Within AM05, SrCaRuCuZn6 [No. 8] (remark: doubtful: it includes the strain energy of another functional's geometry) is found to have a ΔE_mix vs. C2/m Sr2RuCuZn6 and C2/m Ca2RuCuZn6 of 0.395 meV atom⁻¹.